DFT results

SiO2 (I-4), (110) facet, thickness t = 6.3 Å by MACE-MPA-0 (machine-learned potential) (remark: doubtful) → surface energy γ 1.59 J m-2; vs expt.: SiO2 (amorphous, fused silica): mean surface energy 0.3 J/m² (approximate, solid-vapour)
HfO2 (Pca21), (100) surface, 7.9 Å film by PBE → electron affinity 3.03 eV; vs expt.: HfO2 (phase not stated): electron affinity 2.5 eV
PdSe2 (Pa-3), Te substituting for Se, 1 in 16 by r2SCAN → substitution energy 0.05 eV
SnGeSe2 (Pmc21), sheet, 1 layer by PBE0@PBE → computed electronic band gap 2.18 eV
Th2Co3Au (P-6m2) by r2SCAN (remark: doubtful: the cell and its end members may not have kept one structure) → energy relative to the composition-weighted average of ThAu2 and ThCo2 in their P6/mmm forms 69.69 meV atom⁻¹
ZrB12 (Fm-3m), (001) surface, 3.7 Å film by r2SCAN → work function φ 6.06 eV
GaAl4AsP4 (I-4) by PBE+D3(BJ) (remark: doubtful: it includes the strain energy of another functional's geometry) → energy relative to the composition-weighted average of GaAl4As5 and GaAl4P5 in their I-4 forms 4.924 meV atom⁻¹
Fe2W2Ni (Cmmm) by WC (remark: doubtful: it includes the strain energy of another functional's geometry) → E_f 0.11 eV per atom